DFT results

Formula & Case & Method & Remark & Lower limit of log10 of the uptake rate on Cu(111) divided by that on uncovered HfO2 at 150 °C & Lower limit of log10 of the uptake rate on Cu(111) divided by that on uncovered HfO2 at 250 °C & Lower limit of log10 of the uptake rate on Cu(111) divided by that on uncovered HfO2 at 350 °C & Upper limit of log10 of the precursor uptake rate on Cu(111) divided by that on the bare HfO2 surface at 150 °C & Upper limit of log10 of the precursor uptake rate on Cu(111) divided by that on the bare HfO2 surface at 250 °C & Upper limit of log10 of the precursor uptake rate on Cu(111) divided by that on the bare HfO2 surface at 350 °C \\
\hline
bare Cu(111) compared with bare amorphous HfO2 & initial uptake of methoxo(methyl)bis(methylcyclopentadienyl)hafnium with no inhibitor, under 10 Pa of precursor & transition-state theory on optB88-vdW//r2SCAN+rVV10 (no better than guessing on published processes) & r2SCAN+rVV10 missed its lab check on sticking probabilities; first steps on ideal surfaces, not a film's selectivity; one patch of a glass that a learned potential made; the limits are for a further step that takes 1 s or no time; this approach missed its lab check on selectivity; uptake on Cu(111) may be too high; uptake on bare HfO2 may be too high & -10.3 & -9.7 & -9.3 & -2.1 & -3.1 & -3.7 \\